Relaxed structures from a DFT study of S on Te's site at the perfect screw dislocation in ZnTe (F-43m)

They can include metastable forms and reference structures, such as a clean host or a free molecule. Learned potentials proposed many of the starting structures, and made any amorphous part.

The defect in the dipole's cell (STe287Zn288, charge +1), relaxed in r2SCAN:
576
Lattice="22.9788 -21.1906 2.1604 22.2197 21.1906 -2.162 0 0 17.2967" pbc="T T T"
Zn 32.45 11.042 -1.035
Te 14.887 10.09 -0.865
Te 29.936 10.198 -0.811
Zn 14.903 7.439 -0.747
Zn 17.388 10.967 -0.689
Te 17.383 13.613 -0.685
Zn 27.393 14.597 -0.672
Te 19.929 6.581 -0.558
Te 27.443 6.671 -0.592
Te 22.41 10.143 -0.6
Zn 24.902 11.052 -0.631
Te 24.896 13.7 -0.582
Zn 19.872 14.518 -0.571
Zn 22.417 7.495 -0.526
Zn 19.957 3.933 -0.367
Te 19.849 17.165 -0.425
Zn 22.328 18.082 -0.386
Te 24.986 3.105 -0.31
Te 22.231 20.726 -0.103
Zn 25.099 0.47 0.034
Te 22.636 -0.462 0.057
Zn 17.654 0.378 0.062
Te 15.21 -0.553 0.152
Te 30.024 -0.42 0.151
Zn 22.716 -3.106 0.346
Te 6.104 3.155 0.341
Te 27.753 -3.938 0.462
Zn 38.77 3.87 0.474
Zn 15.23 -3.172 0.562
Zn 30.267 -3.088 0.581
Zn 8.553 4.101 0.646
Te 36.288 2.941 0.694
Te 8.592 6.723 0.771
Te 32.822 -7.491 0.878
Zn 12.746 -6.675 0.961
Te 12.743 -4.042 0.967
Zn 33.733 7.489 0.977
Te 11.113 10.146 1.035
Zn 11.123 7.496 1.136
Te 33.719 10.139 1.085
Te 10.225 -7.498 1.243
Zn 35.342 -6.668 1.168
Te 35.338 -4.037 1.167
Te 31.199 6.721 1.339
Zn 13.628 10.984 1.267
Te 13.688 2.949 1.418
Zn 28.671 11.084 1.376
Zn 7.66 -3.085 1.544
Zn 31.156 4.102 1.458
Te 16.16 6.538 1.456
Te 18.65 10.093 1.49
Te 26.173 10.189 1.519
Te 28.671 13.732 1.458
Zn 16.12 14.489 1.467
Zn 37.827 -3.172 1.572
Zn 16.172 3.875 1.646
Te 23.689 6.63 1.645
Zn 18.655 7.442 1.581
Zn 26.175 7.543 1.573
Zn 21.142 11.002 1.559
Te 21.135 13.652 1.589
Zn 23.626 14.56 1.597
Te 5.147 -3.941 1.66
Te 21.242 3.06 1.83
Te 28.709 3.153 1.77
Zn 23.715 3.986 1.829
Te 23.596 17.21 1.752
Te 37.804 -0.555 1.982
Te 7.415 -0.415 1.972
Zn 40.247 0.375 2.063
Zn 2.468 0.471 2.07
Te 18.916 -0.507 2.247
Te 26.33 -0.426 2.247
Zn 13.817 0.319 2.212
Zn 21.373 0.424 2.188
Zn 28.764 0.54 2.249
Te 21.612 -18.132 2.447
Zn 24.084 -17.203 2.442
Te 23.982 -3.979 2.534
Zn 18.971 -3.151 2.542
Zn 9.676 0.695 2.453
Zn 4.836 4.042 2.517
Te 24.061 -14.559 2.631
Zn 26.468 -3.071 2.581
Te 40.08 3.003 2.572
Zn 19.034 -13.749 2.703
Zn 26.545 -13.642 2.698
Zn 21.522 -10.188 2.725
Te 21.519 -7.537 2.699
Zn 24.007 -6.628 2.688
Te 16.496 -4.062 2.715
Te 16.543 -14.659 2.829
Te 19.032 -11.097 2.798
Te 26.546 -10.996 2.757
Te 29.046 -7.449 2.82
Zn 16.506 -6.703 2.826
Te 31.57 -3.923 2.819
Te 9.864 3.255 2.84
Zn 29.041 -10.096 2.893
Zn 14.013 -10.213 3.02
Zn 31.559 -6.58 2.994
Te 34.239 -0.503 3.034
Zn 35.042 3.926 2.963
Te 14.008 -7.57 3.088
Te 34.996 6.578 3.086
Zn 11.499 -3.096 3.16
Zn 34.096 -3.093 3.3
Zn 32.452 11.048 3.29
Te 36.599 -7.564 3.366
Te 11.643 -0.503 3.429
Te 12.391 6.582 3.355
Zn 8.963 -6.583 3.452
Zn 12.436 3.929 3.468
Zn 29.923 7.586 3.525
Te 14.885 10.094 3.465
Te 29.932 10.222 3.52
Te 8.971 -3.924 3.63
Te 32.468 3.255 3.588
Zn 14.903 7.442 3.58
Zn 17.387 10.968 3.635
Te 17.381 13.615 3.64
Te 39.085 -4.062 3.746
Te 27.437 6.681 3.737
Te 22.413 10.141 3.723
Zn 24.906 11.049 3.692
Te 24.898 13.698 3.741
Zn 27.396 14.593 3.651
Te 19.932 6.58 3.766
Zn 22.421 7.493 3.798
Zn 19.87 14.519 3.754
Zn 41.561 -3.152 3.909
Zn 3.864 -3.073 3.864
Te 17.484 3.005 3.871
Zn 27.44 4.044 3.917
Te 19.846 17.166 3.9
Zn 22.325 18.083 3.939
Zn 32.273 0.701 3.997
Te 24.977 3.108 4.018
Zn 19.96 3.932 3.958
Te 41.5 -0.509 4.205
Te 3.72 -0.427 4.197
Zn 36.415 0.316 4.245
Zn 6.158 0.54 4.191
Te 22.223 20.726 4.23
Zn 43.956 0.423 4.252
Te 22.618 -0.464 4.386
Zn 17.658 0.378 4.387
Zn 25.072 0.474 4.369
Te 15.213 -0.552 4.476
Te 30.015 -0.414 4.468
Te 25.351 -18.083 4.581
Zn 20.334 -17.257 4.646
Te 20.235 -4.024 4.717
Zn 22.713 -3.107 4.673
Te 6.103 3.156 4.666
Te 20.309 -14.61 4.84
Zn 22.795 -13.694 4.805
Te 27.748 -3.937 4.786
Zn 38.775 3.874 4.795
Te 27.811 -14.51 4.862
Te 22.789 -11.046 4.883
Zn 25.28 -10.136 4.911
Te 25.276 -7.487 4.865
Zn 20.256 -6.671 4.86
Zn 15.232 -3.17 4.886
Zn 30.26 -3.082 4.905
Zn 15.289 -13.755 5.028
Zn 17.772 -10.223 4.977
Te 17.768 -7.576 4.978
Zn 27.771 -6.59 4.954
Te 36.291 2.948 5.016
Zn 8.552 4.103 4.971
Zn 30.297 -13.606 5.068
Te 30.306 -10.968 5.08
Te 8.593 6.726 5.096
Te 15.273 -11.105 5.151
Te 32.821 -7.489 5.203
Zn 32.824 -10.139 5.314
Zn 12.748 -6.672 5.285
Te 12.744 -4.04 5.291
Zn 33.731 7.496 5.303
Te 33.719 10.144 5.41
Te 11.113 10.15 5.36
Zn 35.341 -6.664 5.496
Te 35.333 -4.033 5.497
Zn 11.124 7.5 5.461
Te 10.226 -7.493 5.568
Zn 13.625 10.997 5.596
Te 13.688 2.948 5.742
Te 31.197 6.73 5.663
Zn 28.67 11.088 5.713
Zn 31.151 4.112 5.771
Te 16.162 6.536 5.778
Te 18.651 10.093 5.812
Te 26.173 10.191 5.847
Te 28.671 13.736 5.787
Zn 16.119 14.49 5.792
Zn 37.822 -3.168 5.901
Zn 7.661 -3.086 5.867
Zn 18.656 7.441 5.903
Zn 26.174 7.546 5.905
Zn 21.144 11.001 5.881
Te 21.138 13.651 5.911
Zn 23.628 14.559 5.919
Te 5.149 -3.943 5.983
Zn 16.173 3.873 5.969
Te 23.689 6.631 5.973
Te 28.706 3.161 6.093
Te 23.598 17.209 6.074
Te 21.242 3.061 6.158
Zn 23.715 3.987 6.161
Te 37.792 -0.55 6.316
Te 7.417 -0.416 6.294
Zn 40.239 0.375 6.392
Zn 2.462 0.472 6.398
Zn 13.818 0.318 6.536
Zn 21.373 0.425 6.524
Te 18.916 -0.506 6.576
Te 26.321 -0.425 6.57
Zn 28.751 0.547 6.563
Te 21.614 -18.131 6.772
Zn 24.086 -17.202 6.767
Zn 9.677 0.695 6.775
Zn 4.836 4.044 6.842
Te 23.983 -3.978 6.86
Zn 18.971 -3.15 6.869
Zn 26.469 -3.07 6.908
Te 40.08 3.005 6.896
Te 24.063 -14.557 6.956
Zn 19.037 -13.747 7.026
Zn 26.546 -13.641 7.022
Te 21.52 -7.536 7.024
Zn 24.009 -6.627 7.014
Te 16.496 -4.061 7.04
Te 19.033 -11.096 7.122
Te 26.548 -10.995 7.082
Zn 21.524 -10.186 7.05
Te 29.046 -7.447 7.145
Te 31.565 -3.92 7.142
Te 16.545 -14.656 7.152
Zn 29.042 -10.094 7.217
Zn 16.506 -6.702 7.152
Te 9.865 3.255 7.163
Zn 14.014 -10.21 7.345
Zn 31.557 -6.576 7.316
Zn 35.047 3.927 7.282
Te 14.008 -7.567 7.413
Te 34.224 -0.504 7.422
Te 34.997 6.579 7.409
Zn 11.5 -3.095 7.485
Zn 34.089 -3.096 7.632
Zn 32.452 11.045 7.618
Te 36.592 -7.547 7.703
Te 12.391 6.582 7.678
Zn 8.964 -6.582 7.778
Te 11.643 -0.502 7.753
Zn 12.436 3.929 7.791
Te 14.888 10.09 7.784
Te 32.468 3.267 7.894
Zn 14.904 7.439 7.901
Zn 29.931 7.57 7.864
Te 29.935 10.21 7.851
Te 8.972 -3.923 7.955
Te 22.411 10.143 8.048
Zn 17.389 10.967 7.957
Zn 24.903 11.051 8.018
Te 17.385 13.613 7.961
Zn 27.394 14.596 7.978
Te 39.083 -4.061 8.07
Te 19.931 6.58 8.09
Te 27.44 6.678 8.066
Zn 22.418 7.495 8.123
Te 24.897 13.7 8.066
Zn 19.874 14.518 8.075
Zn 3.865 -3.075 8.187
Zn 41.558 -3.148 8.235
Te 17.482 3.005 8.195
Te 19.85 17.164 8.22
Zn 32.233 0.723 8.283
Te 24.984 3.108 8.348
Zn 19.958 3.933 8.283
Zn 27.448 4.041 8.251
Zn 22.328 18.081 8.261
Te 41.474 -0.508 8.545
Te 3.724 -0.428 8.518
Zn 6.161 0.54 8.513
Te 22.231 20.725 8.545
Zn 36.413 0.327 8.578
Zn 43.936 0.422 8.584
Te 22.632 -0.461 8.717
Zn 17.655 0.378 8.713
Zn 25.093 0.474 8.71
Te 15.211 -0.553 8.802
Te 29.998 -0.413 8.779
Te 25.35 -18.083 8.907
Zn 20.335 -17.256 8.97
Te 20.237 -4.022 9.042
Zn 22.715 -3.105 8.999
Te 6.104 3.156 8.99
Zn 22.796 -13.692 9.13
Te 27.755 -3.932 9.111
Zn 38.776 3.875 9.117
Te 20.31 -14.609 9.164
Te 27.812 -14.507 9.187
Te 22.792 -11.044 9.208
Zn 25.283 -10.133 9.237
Te 25.281 -7.484 9.19
Zn 20.257 -6.67 9.184
Zn 15.231 -3.171 9.212
Zn 30.268 -3.076 9.237
Zn 17.773 -10.222 9.301
Te 17.769 -7.575 9.302
Zn 27.776 -6.584 9.28
Te 36.291 2.952 9.338
Zn 8.553 4.103 9.294
Zn 15.289 -13.754 9.352
Zn 30.297 -13.602 9.393
Te 30.308 -10.963 9.404
Te 8.593 6.725 9.419
Te 15.274 -11.105 9.475
Te 32.822 -7.479 9.526
Zn 32.826 -10.131 9.639
Zn 12.747 -6.673 9.611
Te 12.743 -4.04 9.616
Zn 33.733 7.485 9.631
Te 11.114 10.149 9.682
Te 33.718 10.135 9.736
Zn 35.332 -6.632 9.835
Te 35.319 -3.992 9.846
Zn 11.124 7.499 9.784
Te 10.226 -7.495 9.894
Zn 13.628 10.987 9.913
Te 31.208 6.693 9.999
Zn 28.669 11.088 10.036
Te 13.688 2.948 10.066
Zn 31.179 4.065 10.116
Te 16.161 6.536 10.102
Te 18.651 10.093 10.136
Te 28.67 13.735 10.111
Zn 16.124 14.491 10.112
Zn 37.819 -3.169 10.221
Zn 7.662 -3.085 10.191
Zn 18.655 7.442 10.228
Zn 26.172 7.547 10.23
Te 26.171 10.192 10.172
Zn 21.143 11.002 10.206
Te 21.137 13.651 10.235
Zn 23.627 14.56 10.244
Te 5.149 -3.941 10.308
Zn 16.172 3.873 10.294
Te 23.687 6.632 10.297
Te 28.72 3.151 10.425
Te 23.598 17.209 10.398
Te 21.241 3.061 10.482
Zn 23.714 3.988 10.485
Te 7.417 -0.415 10.618
Te 37.733 -0.56 10.661
Zn 40.187 0.369 10.734
Zn 2.468 0.472 10.717
Zn 21.372 0.426 10.847
Te 18.916 -0.507 10.899
Te 26.36 -0.42 10.91
Zn 13.817 0.318 10.86
Zn 28.807 0.539 10.921
Te 21.61 -18.131 11.098
Zn 24.083 -17.201 11.093
Zn 9.677 0.695 11.099
Te 23.987 -3.975 11.184
Zn 18.971 -3.15 11.193
Zn 26.474 -3.066 11.233
Te 40.068 2.999 11.223
Zn 4.836 4.044 11.165
Te 24.063 -14.556 11.281
Zn 26.548 -13.635 11.347
Te 21.522 -7.535 11.348
Zn 24.011 -6.625 11.337
Zn 19.037 -13.747 11.35
Te 19.034 -11.096 11.447
Te 26.555 -10.987 11.406
Zn 21.524 -10.185 11.374
Te 16.495 -4.063 11.365
Te 16.545 -14.655 11.476
Zn 29.051 -10.077 11.541
Te 29.067 -7.426 11.468
Zn 16.505 -6.704 11.476
Te 31.614 -3.866 11.465
Te 9.864 3.255 11.487
Zn 31.583 -6.535 11.64
Zn 35.041 3.911 11.616
Zn 14.013 -10.215 11.671
Te 14.007 -7.572 11.738
Te 34.997 6.561 11.736
Zn 11.499 -3.096 11.81
Zn 32.451 11.043 11.941
Te 36.602 -7.56 12.012
Zn 34.132 -2.917 11.967
S 34.313 -0.607 11.953
Te 12.391 6.582 12.002
Zn 8.963 -6.583 12.103
Te 11.642 -0.503 12.078
Zn 12.436 3.929 12.115
Te 14.888 10.089 12.107
Te 32.512 3.113 12.206
Zn 14.904 7.439 12.226
Zn 29.93 7.569 12.178
Te 29.934 10.208 12.171
Te 8.971 -3.924 12.28
Zn 17.389 10.967 12.282
Zn 24.902 11.052 12.343
Te 17.384 13.613 12.286
Zn 27.393 14.596 12.302
Te 39.088 -4.062 12.39
Te 19.93 6.581 12.415
Te 27.439 6.676 12.388
Zn 22.417 7.496 12.448
Te 22.41 10.143 12.373
Te 24.896 13.7 12.391
Zn 19.873 14.517 12.401
Zn 3.865 -3.073 12.511
Te 17.482 3.005 12.519
Te 19.85 17.164 12.545
Zn 41.563 -3.154 12.555
Zn 32.523 0.52 12.623
Zn 19.957 3.933 12.607
Zn 27.449 4.039 12.57
Zn 22.328 18.082 12.585
Te 24.983 3.107 12.669
Te 41.495 -0.511 12.846
Te 3.724 -0.427 12.841
Zn 6.161 0.54 12.837
Zn 36.281 0.213 12.893
Zn 43.952 0.423 12.896
Te 22.231 20.725 12.867
Te 22.631 -0.462 13.038
Zn 17.654 0.378 13.036
Zn 25.089 0.473 13.025
Te 15.211 -0.553 13.126
Te 30.145 -0.407 13.101
Te 25.351 -18.083 13.23
Zn 20.326 -17.262 13.296
Zn 22.716 -3.106 13.322
Te 6.104 3.156 13.313
Te 20.237 -4.024 13.366
Te 27.761 -3.932 13.432
Zn 38.746 3.839 13.445
Te 20.305 -14.614 13.489
Te 27.812 -14.507 13.51
Zn 22.792 -13.695 13.454
Te 22.791 -11.046 13.531
Te 25.283 -7.484 13.513
Zn 20.256 -6.672 13.508
Zn 15.23 -3.172 13.536
Zn 30.268 -3.075 13.548
Zn 17.77 -10.226 13.626
Zn 25.282 -10.134 13.559
Te 17.768 -7.579 13.627
Zn 27.779 -6.585 13.6
Zn 8.553 4.103 13.618
Zn 15.287 -13.764 13.679
Zn 30.297 -13.602 13.716
Te 30.309 -10.963 13.727
Te 36.263 2.885 13.663
Te 8.592 6.725 13.742
Te 15.272 -11.113 13.8
Te 32.825 -7.48 13.848
Zn 12.746 -6.675 13.934
Te 12.743 -4.042 13.94
Zn 32.826 -10.132 13.959
Zn 33.732 7.481 13.951
Te 11.113 10.149 14.005
Zn 35.341 -6.65 14.133
Te 35.342 -4.017 14.129
Zn 11.123 7.499 14.107
Te 33.717 10.131 14.058
Te 10.225 -7.497 14.217
Zn 13.627 10.988 14.236
Te 31.211 6.669 14.294
Te 13.687 2.947 14.39
Zn 31.197 4.034 14.386
Te 16.161 6.536 14.427
Zn 28.669 11.087 14.357
Te 28.669 13.734 14.434
Zn 16.122 14.485 14.438
Zn 7.661 -3.085 14.516
Te 18.649 10.093 14.461
Te 26.171 10.191 14.495
Zn 21.142 11.002 14.531
Te 5.148 -3.941 14.632
Zn 37.83 -3.176 14.554
Zn 16.172 3.873 14.618
Te 23.686 6.632 14.621
Zn 18.654 7.442 14.553
Zn 26.172 7.545 14.551
Te 21.136 13.652 14.561
Zn 23.626 14.561 14.569
Te 28.728 3.142 14.734
Te 23.597 17.21 14.723
Te 21.24 3.061 14.805
Zn 23.713 3.988 14.806
Te 37.788 -0.559 14.938
Te 7.417 -0.415 14.942
Zn 40.234 0.372 15.029
Zn 2.469 0.472 15.041
Te 18.915 -0.507 15.222
Te 26.372 -0.424 15.208
Zn 13.816 0.317 15.184
Zn 21.371 0.425 15.168
Zn 28.825 0.529 15.196
Te 21.61 -18.133 15.421
Zn 24.083 -17.203 15.415
Zn 9.677 0.695 15.423
Te 23.989 -3.977 15.506
Zn 18.97 -3.151 15.516
Te 40.072 2.998 15.546
Zn 4.836 4.042 15.489
Te 24.061 -14.559 15.604
Zn 26.476 -3.07 15.553
Zn 19.024 -13.761 15.675
Zn 26.545 -13.641 15.671
Te 26.548 -10.995 15.73
Zn 21.52 -10.191 15.697
Te 21.52 -7.539 15.671
Zn 24.01 -6.628 15.659
Te 16.495 -4.064 15.688
Te 16.533 -14.681 15.802
Te 19.029 -11.106 15.77
Te 29.049 -7.448 15.793
Zn 16.504 -6.705 15.8
Te 31.574 -3.921 15.788
Te 9.864 3.255 15.811
Zn 29.043 -10.094 15.866
Zn 35.043 3.908 15.928
Zn 14.011 -10.217 15.993
Zn 31.561 -6.576 15.966
Te 34.236 -0.501 16.001
Te 14.006 -7.573 16.061
Zn 11.498 -3.096 16.133
Te 34.996 6.564 16.058
Te 36.599 -7.559 16.331
Zn 34.102 -3.094 16.267
Te 12.391 6.582 16.326
Zn 8.962 -6.583 16.426
Te 11.642 -0.503 16.402
Zn 12.436 3.929 16.439
Zn 29.937 7.555 16.481
Te 8.97 -3.924 16.604
Te 32.47 3.249 16.566
Te 39.093 -4.067 16.718
Zn 3.864 -3.073 16.836
Te 17.481 3.006 16.843
Zn 41.566 -3.152 16.881
Zn 27.454 4.033 16.883
Zn 32.28 0.699 16.985
Te 41.498 -0.511 17.169
Te 3.724 -0.427 17.166
Zn 36.426 0.308 17.206
Zn 43.954 0.423 17.22
Zn 6.161 0.54 17.162
Te 25.351 -18.084 17.553
Zn 20.327 -17.261 17.618
Te 20.237 -4.024 17.689
Te 20.305 -14.613 17.812
Te 27.811 -14.51 17.834
Zn 22.792 -13.696 17.777
Te 25.277 -7.488 17.837
Zn 20.256 -6.672 17.831
Te 22.788 -11.047 17.855
Zn 17.77 -10.226 17.948
Zn 25.279 -10.137 17.883
Te 17.768 -7.578 17.949
Zn 27.772 -6.591 17.926
Zn 15.285 -13.762 18
Zn 30.296 -13.606 18.041
Te 15.272 -11.111 18.122
Te 30.306 -10.969 18.052
Zn 32.825 -10.14 18.286
